We ran r2SCAN+D3(BJ) on copper peroxide (CuO2) [R-3m] and found that its lowest q = 0 optical phonon frequency ν_opt (minus sign if imaginary) is 259.0 cm^-1.

We ran DFT-PBEsol on CuGaSnSe4 [I-4] (+1% biaxial strain in the (001) plane) and found that its volume is 24.6 Å^3/atom.

We ran DFT (r2SCAN) on NbMo2SiC4 [P3m1] (P3m1 ordering, 10% unlike pairs) and found that its E_form is 0.19 eV/atom.

When SnGe2O6 [P-31m] is calculated with DFT-PBEsol, the c33 is 297.6 GPa, the c44 is 126.6 GPa, the Poisson's ratio (Voigt–Reuss–Hill average) is 0.271, the polycrystalline longitudinal sound velocity is 7.497 km s⁻¹, the polycrystalline shear wave velocity is 4.205 km s⁻¹ and the θ_D from elastic constants is 641.8 K.